Calculations on the open [11-2] step on the (111) surface of copper (Fm-3m) (unreconstructed, one layer high, from the vicinal (465) surface with terraces 12.6 Å wide, for the Cu atom with 6 neighbours within 3.03 Å) with DFT (PBEsol) yield a displacement u_⊥ from the bulk lattice site (normal to the vicinal plane, positive outwards) of -0.14 Å, an average relative bond-length change Δd/d_bulk of -2.8 % and an occupied d-band center relative to the Fermi level of -2.33 eV.

With r2SCAN+rVV10, we obtain for the reaction O-H* + Hf(MeCp)2Me2 → O-Hf(MeCp)2Me* + CH4 (Hf(MeCp)2Me2 = dimethylbis(methylcyclopentadienyl)hafnium) on amorphous HfO2 with 6.7 OH per nm² (1.19 nm² cell) (remark: this method missed its lab check on barriers; a higher saddle may lie on the way; an approximate top, which may be no true saddle; one patch of a glass that a learned potential made) an apparent barrier (transition state vs. separated reactants) of -0.52 eV.

With r2SCAN meta-GGA, we obtain for interstitial H in MoN (Pnma) (most stable site, H next to 3 Mo and 4 N) a Bader charge on H of -0.16 e and a V_Bader(H) of 2.3 Å3.

With optB88-vdW//rev-vdW-DF2, we obtain for the (100) facet of δ-Ni2Si (b < a < c setting), Ni-terminated, with adsorbed CH2CHCH2 (1.05 nm² cell) (remark: not checked against measurements; the surface itself rearranges; a forced packing, past saturation) a ΔE_f per adsorbate at 8.6 nm^-2 vs. CH4(g) and H2(g), mean of 3.60 eV.

Calculations on the reaction O-H* + HfCp(OMe)3 → O-Hf(C5H5)(OMe)2* + MeOH (HfCp(OMe)3 = (cyclopentadienyl)trimethoxohafnium) on OH-covered Cu2O(100) (5.6 bridging OH per nm²), a model for native Cu oxide (1.43 nm² cell) with r2SCAN+rVV10 yield a Hf–O bond length of the newly formed bond in the product of 1.95 Å.

Calculations on the recoil ejection of F from the surface of p(2×2)-reconstructed Si(100) slab (initially adsorbate-free, tilted dimers) with HF added at an areal density of 1.7 nm⁻² (kick along the outward normal to the F atom, which has 1 F-Si bond to the surface and is outermost, 1.18 nm² cell at 0 K) with r2SCAN molecular dynamics (remark: not checked against measurements) yield an estimated outward kinetic energy of the ejected F atom after a recoil of 6.825 eV of 0.16 eV and an estimated outward kinetic energy of the ejected F atom after a recoil of 8.42 eV of 2.05 eV.

With r2SCAN meta-GGA, we obtain for an O atom (bonded to 1 In, 1 Ga and 2 Zn; 3.05 Å from the defect) at interstitial H (charge -1; as H on metal; nearest metals Zn at 1.6 Å, Zn at 1.8 Å, Ga at 2.6 Å, Zn at 2.7 Å and In at 3.2 Å) in amorphous InGaZnO4 (remark: not checked against measurements; a learned potential made the glass; usually not the lowest form at this charge; without the cell's charged background, about 0.2 eV higher per unit of positive charge; with the core hole its sign may differ) an initial-state O 1s core-level shift (CLS) from the mean O binding energy in the defect-free film of 0.03 eV and an initial-state oxygen 1s core-electron binding energy minus that of the same atom without the defect of 0.01 eV.

With r2SCAN-D4//ωB97X-D3(BJ), we obtain for gaseous TiH2Cl⁺ (triplet, rearranged, cation of: chlorodihydridotitanium) (remark: the singlet is spin-contaminated, so the true gap is probably about twice this) an E(singlet) − E(triplet) of 0.42 eV.

Calculations on the reaction O(surface) + 2 HBr(g) → 2 Br(surface) + H2O(g) on initially bare α-Al2O3(0001), after replacing 5.1 O per nm² by 2 Br each (1.37 nm² cell) with RPBE//r2SCAN+rVV10 (remark: not checked against measurements; a rebuilt layer, which a real surface needn't reach) yield an integral reaction energy at this coverage, averaged from zero coverage of -0.53 eV and a mean energy change of the reaction on going from 2.9 nm⁻² to this coverage of 0.83 eV.

With transition-state theory on ωB97M-V//r2SCAN+rVV10, we obtain for the reaction Ru(EtCp)* + H2 → RuH* + EtCpH on amorphous SiO2 with 4.1 OH per nm², carrying the product of O-H* + Ru(EtCp)(dmpd) → O-Ru(EtCp)* + Hdmpd (1.45 nm² cell, gas at 10 Pa) (remark: not checked against measurements; one patch of a glass that a learned potential made; the precursor's own reaction is doubtful; the reference surface isn't in its lowest form; the reference surface relaxed to a lower form; the saddle may be that of another motion; the slab has a lower form; with estimated vibrations) an activation energy of the reaction from the adsorbed state, from the local Arrhenius slope at 250 °C of 1.74 eV, a log10(k/s⁻¹) from the adsorbed state at 250 °C of -4.0, a log k_b (base 10, backward reaction, s⁻¹) at 250 °C of 2.9 and a log10(r_fwd / s⁻¹) per site at 250 °C, reverse reaction neglected of -10.9.

With r2SCAN+rVV10, we obtain for the reaction Mo(PhEt)2 → Mo(PhEt)* + PhEt (Mo(PhEt)2 = bis(ethylbenzene)molybdenum) at a full inhibitor layer of acetylacetone (enol) (bound by Hacac + NH2* → C5H7O2* + NH3; 3.4 per nm²), less one molecule per cell, on a-Si3N4 slab terminated by NH2 (4.3 nm⁻²) and NH (4.3 nm⁻²) (1.16 nm² cell) (remark: not checked against measurements; its edge-sharing tetrahedra may be unusually reactive; one patch of a glass that a learned potential made; the slab has a lower form) a reaction energy including product desorption, relative to the separated reactants of 2.32 eV.

With HSE06 (relaxed in HSE06), we obtain for interstitial O in amorphous In-Ga-Zn-O with an In:Ga:Zn atomic ratio of 1:2:1 (at a site where it rests at charge 0 as a peroxide ion, with O bonded to Zn at 2.08 Å, Ga at 2.17 Å, In at 2.22 Å, and O bonded to Ga at 2.12 Å, In at 2.18 Å) (remark: a learned potential made the glass; not checked against measurements, and a related check on crystals missed; the RPA puts such levels lower in energy; one site in one model) a (0/−2) level's depth below the conduction band minimum of 1.30 eV.